{"formula": "Mg2CdO3", "sg": "Immm", "xc": "r2SCAN+D3(BJ)", "volume per atom [Å³/atom]": 10.6}